| Crystal | Symmetry | Method | net magnetic moment μ [μB/atom] |
|---|---|---|---|
| Ac₂NiTcO₆ | P2₁ | r2SCAN+U | 0.0 |